Formula  Functional  ΔE (vs. C2/c phase) [meV per atom]
stishovite (silicon(IV) oxide)  non-SCC DFTB (tight binding)  157.4